Simulation summary

| crystal | symmetry | system | theory | remark | result |
|---|---|---|---|---|---|
| LaRh2InSb | I4mm | (100) surface, 6.6 Å film | PBEsol | - | mean NN distance 2.621 Å; distance between the top and bottom atomic planes of the slab 5.053 Å; minimum interatomic distance 2.467 Å |
| Ge1 Li2 O3 | Cmc2₁, no. 36 | (100) surface, film thickness 4.8 Å | PBEsol | - | mean NN distance 1.791 Å; distance between the top and bottom atomic planes of the slab 3.099 Å; minimum interatomic distance 1.721 Å |
| Heusler ScAu₂In | - | (110) surface, film thickness 7.1 Å | r2SCAN | - | mean NN distance 2.887 Å; distance between the top and bottom atomic planes of the slab 5.205 Å; minimum interatomic distance 2.851 Å |
| Cs2 Te1 | Pnma, no. 62 | (110) surface, film thickness 9.7 Å | PBEsol | - | mean NN distance 3.670 Å; distance between the top and bottom atomic planes of the slab 8.856 Å; minimum interatomic distance 3.580 Å |
| ordered Ga₀.₂₅Al₀.₇₅As | R3m, no. 160 | (112̄0) surface, film thickness 4.0 Å | LDA | - | mean NN distance 2.377 Å; distance between the top and bottom atomic planes of the slab 2.473 Å; minimum interatomic distance 2.372 Å |
| ordered SnS₀.₅Se₀.₅ | Amm2, no. 38 | 2D form, layer count 2 | rev-vdW-DF2 | - | mean NN distance 2.658 Å; distance between the outermost atomic planes 8.641 Å; mean spacing of neighbouring layers 5.793 Å |
| Pt2SSe3 | Cm | sheet, 2 layers | r2SCAN+D3(BJ) | - | mean NN distance 2.453 Å; distance between the outermost atomic planes 8.086 Å; mean spacing of neighbouring layers 5.372 Å |
| MgCdZnO3 | Cm | (010) surface, 10.0 Å film | PBEsol | - | mean NN distance 1.962 Å; distance between the top and bottom atomic planes of the slab 8.477 Å; minimum interatomic distance 1.843 Å |
| CrB-type NiB | - | (001) surface, film thickness 4.5 Å | PBE | - | mean NN distance 1.932 Å; distance between the top and bottom atomic planes of the slab 2.861 Å; minimum interatomic distance 1.790 Å |
| ordered NiSi₀.₅Ge₀.₅ | Pmc2₁, no. 26 | (010) surface, film thickness 11.5 Å | PBE | - | mean NN distance 2.305 Å; distance between the top and bottom atomic planes of the slab 10.09 Å; minimum interatomic distance 2.228 Å |
| Ag2 Cd1 Li1 | - | (110)-oriented film, ~9 Å thick, outermost Cd replaced by Pb | PBEsol | - | mean NN distance 2.762 Å; distance between the outermost atomic planes 7.870 Å; nearest-neighbor distance between a substituted site and the rest of the film 2.970 Å |
| Bi2 Cu1 | I4/mcm, no. 140 | (101) surface, film thickness 8.8 Å | PBEsol | - | mean NN distance 2.726 Å; distance between the top and bottom atomic planes of the slab 6.861 Å; minimum interatomic distance 2.537 Å |
| Bi4 Sb2 Te9 | C2/m, no. 12 | 2D form, layer count 1 | PBE+D3(BJ) | - | mean NN distance 3.050 Å; distance between the outermost atomic planes 7.630 Å; lattice constant a 4.309 Å; unit-cell parameter b 22.44 Å |
| Nb1 S1 Se1 | P3̄m1, no. 164 | 2D form, layer count 3 | PBE+D3(BJ) | - | mean NN distance 2.508 Å; distance between the outermost atomic planes 15.51 Å; mean spacing of neighbouring layers 6.129 Å |
| MgMnN2 | I-42d | (110) surface, 4.8 Å film | PBEsol | doubtful | mean NN distance 1.783 Å; distance between the top and bottom atomic planes of the slab 3.566 Å; minimum interatomic distance 1.634 Å |
| ordered MnSi₀.₅Ge₀.₅ | P2₁, no. 4 | (100) surface, film thickness 13.7 Å | PBEsol | - | mean NN distance 2.339 Å; distance between the top and bottom atomic planes of the slab 12.45 Å; minimum interatomic distance 2.290 Å |
| Ru2 Sc1 Ta1 | Fm3̄m, no. 225 | (110) surface, film thickness 6.7 Å | PBEsol | - | mean NN distance 2.641 Å; distance between the top and bottom atomic planes of the slab 4.916 Å; minimum interatomic distance 2.592 Å |
| Ag2 Mg1 | Immm, no. 71 | (001) surface, film thickness 4.4 Å | LDA | - | mean NN distance 2.800 Å; distance between the top and bottom atomic planes of the slab 2.833 Å; minimum interatomic distance 2.800 Å |
| C2 K2 Pt1 | - | (112̄0)-oriented film, film thickness ~10 Å, plane indexed on the ordered lattice, Rb replacing the outermost K atoms | PBEsol | - | mean NN distance 2.045 Å; distance between the outermost atomic planes 8.024 Å; nearest-neighbor distance between a substituted site and the rest of the film 2.834 Å |
| Ge2 Ni1 Ru1 | P4/mmm, no. 123 | (110) surface, film thickness 8.5 Å | PBEsol | - | mean NN distance 2.497 Å; distance between the top and bottom atomic planes of the slab 6.641 Å; minimum interatomic distance 2.410 Å |
| ordered PtGe₀.₅Si₀.₅ | Pmn2₁, no. 31 | (100) surface, film thickness 5.5 Å | PBE | - | mean NN distance 2.427 Å; distance between the top and bottom atomic planes of the slab 3.830 Å; minimum interatomic distance 2.387 Å |
| B20 CoSi | P2₁3, no. 198 | (001) surface, film thickness 8.9 Å | PBE | - | mean NN distance 2.317 Å; distance between the top and bottom atomic planes of the slab 7.380 Å; minimum interatomic distance 2.294 Å |
| Pd1 Sn1 | Pnma, no. 62 | (001) surface, film thickness 9.4 Å | PBEsol | - | mean NN distance 2.657 Å; distance between the top and bottom atomic planes of the slab 8.166 Å; minimum interatomic distance 2.651 Å |
| 2H-AlP | - | (101̄0) surface, film thickness 10.0 Å | PBEsol | - | mean NN distance 2.322 Å; distance between the top and bottom atomic planes of the slab 8.219 Å; minimum interatomic distance 2.255 Å |
| Ge1 Si1 W1 | Ibam, no. 72 | (100) surface, film thickness 12.0 Å | PBEsol | - | mean NN distance 2.585 Å; distance between the top and bottom atomic planes of the slab 10.87 Å; minimum interatomic distance 2.523 Å |
| Nb | Im-3m | (110) surface, 18.5 Å film | PBEsol | - | mean NN distance 2.793 Å; distance between the top and bottom atomic planes of the slab 15.99 Å; minimum interatomic distance 2.760 Å |
| WC-type NbN | P-6m2 | (11-20) surface, 5.9 Å film | PBEsol | - | mean NN distance 2.103 Å; distance between the top and bottom atomic planes of the slab 4.196 Å; minimum interatomic distance 2.044 Å |
| C3 Nb2 Ta1 | Immm, no. 71 | (001) surface, film thickness 19.0 Å | PBE | - | mean NN distance 2.200 Å; distance between the top and bottom atomic planes of the slab 17.41 Å; minimum interatomic distance 2.094 Å |
| ZrTiSi4 | F222 | (110) surface, 8.6 Å film | PBE | - | mean NN distance 2.546 Å; distance between the top and bottom atomic planes of the slab 7.719 Å; minimum interatomic distance 2.448 Å |
| I1 In1 | Cmcm, no. 63 | (010) surface, film thickness 6.2 Å | PBEsol | - | mean NN distance 3.184 Å; distance between the top and bottom atomic planes of the slab 3.558 Å; minimum interatomic distance 3.184 Å |
| brookite TiO₂ | - | (010) surface, film thickness 4.6 Å | PBE | - | mean NN distance 1.828 Å; distance between the top and bottom atomic planes of the slab 3.966 Å; minimum interatomic distance 1.813 Å |
| NaCl | - | (110) film, about 8 Å thick, with K for the outermost Na | PBE | - | mean NN distance 2.846 Å; distance between the outermost atomic planes 6.362 Å; nearest-neighbor distance between a substituted site and the rest of the film 2.842 Å |